DFT results

| Compound | System | Functional | Remark | ε(+1/0) − E_VBM, Si [eV] | Distance of the (+1/0) trap level below E_C of Si [eV] | E(+1/0) − E_V, with E_V of amorphous HfO2 [eV] | E_c − E(+1/0), amorphous HfO2 [eV] | E(+1/0) − E_V, with E_V of amorphous SiO2 [eV] | E_c − E(+1/0), amorphous SiO2 [eV] |
|---|---|---|---|---|---|---|---|---|---|
| interstitial H near the interface of HfO2/SiO2 on Si(110) | 2.3 Å into the amorphous HfO2 from interface 3, the second interface of SiO2 with HfO2, bonded to 1 O at charge +1, bonded to 3 Hf at charge -1 | hybrid DFT (HSE06) | one site in one model; one charge is only metastable; its depth differs with its charge; this method missed its lab check | 3.05 | -1.93 | 5.70 | -0.15 | 6.29 | 1.18 |